Simulation summary

## α-cristobalite SiO2(101) slab with single (Q3) silanols at a coverage of 4.9 nm⁻², C atom (in C9H17HfN2O3; bonded to H and 2 C; C-C 1.34 to 1.48 Å) of the adsorbed product of the step O-Hf(C5H5)(NMe2)2* + O3 → O-Hf(NMe2)2(C5H5O3)* (earlier: HfCp(NMe2)3 binds at O-H and loses NMe2 as HNMe2), coverage 0.61 per nm²
r²SCAN ΔSCF on r²SCAN+rVV10 geometries results
remark: not checked against measurements; the product may have lower forms
BE(C 1s) − BE(C 1s of C bonded to H, 2 C and Hf in gaseous HfCp(NMe2)3): 0.13 eV
initial-state part of the C 1s shift (relative to C bonded to H, 2 C and Hf in gaseous HfCp(NMe2)3): 0.51 eV
final-state (screening) part of the C 1s shift (relative to C bonded to H, 2 C and Hf in gaseous HfCp(NMe2)3): -0.38 eV